Q: What does DFT-HSE06 give for As4Cd2Si (Pnma)?
A: The computed E_g is 0.77 eV.

Task: estimate the DFT-r2SCAN result for cesium indium oxide (CsIn3O5) (Pnma).
Answer: computed E_g 2.15 eV